Computed values

We ran B3LYP-D4/C-PCM on the third transition state in the aqueous cleavage of the Si-O bond of Si(OH)2F-OSi(OH)3 (a cluster model of SiO2) by H3PO4 with H3O⁺ (3 further explicit waters, etchant at 1 mol/L, its parts already together, associative path; at this point: Si-O breaks) and found that its r(Si–O_leaving) is 2.245 Å and its magnitude of the imaginary frequency ν‡ is 85 cm⁻¹.